| Crystal | Symmetry | Case | Functional | Remark | Result | measured |
|---|---|---|---|---|---|---|
| CaNiGe2 | Cmcm | - | BLYP | - | density of states N(E) averaged over approximately EF ± 0.2 eV 0.459 states/eV per atom | - |
| L12 Fe3Ga | - | uniaxial strain ∥ [111]: -2.25% | LDA (VWN) | - | density of states N(E) averaged over approximately EF ± 0.2 eV 0.669 states/eV per atom; mean Fermi velocity ⟨vF⟩ 2.551 10⁵ m/s; spin polarisation of the electronic states near the Fermi level 5.75 %; maximum site-projected spin moment 2.240 μB | unstrained Fe3Ga (Fm-3m): ordered moment 2.18 μB (for Fe, 298 K, site D) |
| BaHfP2 | P4/nmm | using the BaTiP2 cell parameters | r²SCAN | - | density of states N(E) averaged over approximately EF ± 0.2 eV 0.065 states/eV per atom | - |
| Hg2ZnSb2 | P3m1 | +0.5% (0001) biaxial strain | HSE | - | density of states N(E) averaged over approximately EF ± 0.2 eV 0.318 states/eV per atom | - |
| Ti2NbTe4 | C2/m | - | TM | - | density of states N(E) averaged over approximately EF ± 0.2 eV 0.803 states/eV per atom; spin polarisation of the electronic states near the Fermi level 16.83 %; maximum site-projected spin moment 0.726 μB | - |
| MnPtPd2 | P4/mmm | - | HSE03 | - | density of states N(E) averaged over approximately EF ± 0.2 eV 0.515 states/eV per atom; spin polarisation of the electronic states near the Fermi level -36.57 %; maximum site-projected spin moment 4.333 μB | - |
| Ir4HgGa3 | P4/mmm | - | SCAN | - | density of states N(E) averaged over approximately EF ± 0.2 eV 0.378 states/eV per atom | - |
| Nb3W2 | C2/m | - | r²SCAN | - | density of states N(E) averaged over approximately EF ± 0.2 eV 0.774 states/eV per atom; G_VRH 48.72 GPa; VRH Young's modulus 136.3 GPa; VRH Poisson's ratio 0.399; aggregate compressional wave velocity VP 4.796 km/s; vt (polycrystal) 1.964 km/s | - |
| Ba2CoPO6 | Fm-3m | using the Sr2CoPO6 cell parameters | GGA-PBEsol | - | density of states N(E) averaged over approximately EF ± 0.2 eV 0.384 states/eV per atom; spin polarisation of the electronic states near the Fermi level -99.70 %; G_VRH 110.8 GPa; VRH Young's modulus 288.8 GPa; elastic stiffness c11 332.6 GPa; elastic stiffness c12 200.8 GPa | - |
| Ca2Pd2Zn | Immm | sheared by +1.8% between the [010] and [100] axes | r²SCAN | - | density of states N(E) averaged over approximately EF ± 0.2 eV 0.396 states/eV per atom; E_strained − E_unstrained 0.731 meV/atom; stress in shear 0.651 GPa | - |
| Zr5Ru4In | P4/mmm | uniaxial strain ∥ [100]: -1.2% | r²SCAN | doubtful | density of states N(E) averaged over approximately EF ± 0.2 eV 0.365 states/eV per atom | - |
| LiY2Cu2 | P4/mbm | at 4 GPa | r²SCAN+rVV10 | doubtful | density of states N(E) averaged over approximately EF ± 0.2 eV 0.741 states/eV per atom | - |
| D03-ordered Fe3Al | - | uniaxial strain ∥ [110]: +0.75% | HSEsol | - | density of states N(E) averaged over approximately EF ± 0.2 eV 0.376 states/eV per atom; spin polarisation of the electronic states near the Fermi level -36.27 %; maximum site-projected spin moment 2.885 μB | unstrained Fe3Al (D03, Fm-3m): ordered moment 2.14 μB (for Fe, the other Fe site, not Fe1) |
| Sc2InSe | R3m | - | LDA | - | density of states N(E) averaged over approximately EF ± 0.2 eV 0.691 states/eV per atom; mean Fermi velocity ⟨vF⟩ 3.277 10⁵ m/s | - |
| InSbSTe2 | Cm | - | vdW-DF3-opt2 | - | density of states N(E) averaged over approximately EF ± 0.2 eV 0.474 states/eV per atom | - |
| WNi2Ga | P4/mmm | - | GGA-PBEsol | - | density of states N(E) averaged over approximately EF ± 0.2 eV 0.828 states/eV per atom; mean Fermi velocity ⟨vF⟩ 3.920 10⁵ m/s; G_VRH 88.68 GPa; VRH Young's modulus 235.1 GPa; elastic stiffness c11 351.6 GPa; elastic stiffness c12 151.7 GPa | - |
| ordered HfSe0.75Te1.25 | - | ultrathin sheet, under an in-plane biaxial strain of -0.75% | GGA-PBEsol | - | density of states N(E) averaged over approximately EF ± 0.2 eV 0.269 states/eV per atom; E_strained − E_unstrained 1.202 meV/atom; avg. in-plane σ2D (tension > 0) -0.505 N/m | - |
| NbIr2Co | P4/mmm | - | r²SCAN | - | density of states N(E) averaged over approximately EF ± 0.2 eV 0.449 states/eV per atom; mean Fermi velocity ⟨vF⟩ 5.171 10⁵ m/s; G_VRH 183.9 GPa; VRH Young's modulus 460.1 GPa; elastic stiffness c11 497.8 GPa; elastic stiffness c12 198.1 GPa | - |
| CaMgPd2Si2 | P-3m1 | - | r²SCAN+rVV10 | - | density of states N(E) averaged over approximately EF ± 0.2 eV 0.391 states/eV per atom | - |
| YCo | Cmcm | uniaxial strain ∥ [100]: -2% | HSE | - | density of states N(E) averaged over approximately EF ± 0.2 eV 0.464 states/eV per atom; mean Fermi velocity ⟨vF⟩ 4.297 10⁵ m/s | - |
| Mn2Fe3Rh2Ni3 | P4/mmm | - | HISS | - | density of states N(E) averaged over approximately EF ± 0.2 eV 0.390 states/eV per atom; spin polarisation of the electronic states near the Fermi level -44.83 %; maximum site-projected spin moment 3.993 μB | - |
| Pt | R-3m | +2% (0001) biaxial strain | TM | - | density of states N(E) averaged over approximately EF ± 0.2 eV 1.944 states/eV per atom; mean Fermi velocity ⟨vF⟩ 3.102 10⁵ m/s; half-trace of the in-plane stress tensor (compression negative) 6.104 GPa | - |
| NbPt2SSe5 | P3m1 | under an applied pressure of 3 GPa | r²SCAN+D3(BJ) | - | density of states N(E) averaged over approximately EF ± 0.2 eV 0.308 states/eV per atom | - |
| Ca8Pt | Fm-3m | using the Ca8Co cell parameters | HSE | doubtful | density of states N(E) averaged over approximately EF ± 0.2 eV 0.681 states/eV per atom | - |
| La3RuGa | Fmmm | +4.5% shear strain between [001] and [100] | r²SCAN | - | density of states N(E) averaged over approximately EF ± 0.2 eV 0.663 states/eV per atom; E_strained − E_unstrained 1.932 meV/atom; stress in shear 0.518 GPa | - |
| NbPt3 | I4/mmm | - | HSE | - | density of states N(E) averaged over approximately EF ± 0.2 eV 0.332 states/eV per atom; mean Fermi velocity ⟨vF⟩ 6.525 10⁵ m/s | - |
| WIrCu4 | F-43m | - | r²SCAN | - | density of states N(E) averaged over approximately EF ± 0.2 eV 0.570 states/eV per atom; G_VRH 105.2 GPa; VRH Young's modulus 276.7 GPa; elastic stiffness c11 407.9 GPa; elastic stiffness c12 170.4 GPa; elastic stiffness c44 97.03 GPa | - |
| ZrTiSi | I4/mmm | - | WC | - | density of states N(E) averaged over approximately EF ± 0.2 eV 0.881 states/eV per atom | - |
| Fe2Pt | C2/m | under an applied pressure of 6 GPa | GGA-PBEsol | - | density of states N(E) averaged over approximately EF ± 0.2 eV 0.872 states/eV per atom; spin polarisation of the electronic states near the Fermi level -30.72 %; maximum site-projected spin moment 2.770 μB | - |
| D019 WIr3 | - | - | r²SCAN | doubtful | density of states N(E) averaged over approximately EF ± 0.2 eV 0.596 states/eV per atom | - |
| Ca3Cd2As4 | C2/m | - | r²SCAN+SOC | - | density of states N(E) averaged over approximately EF ± 0.2 eV 0.086 states/eV per atom | - |
| WC-type NbN | P-6m2 | sheared by +1.5% between the [1-100] and [0001] axes | HSE12 | - | density of states N(E) averaged over approximately EF ± 0.2 eV 0.021 states/eV per atom | - |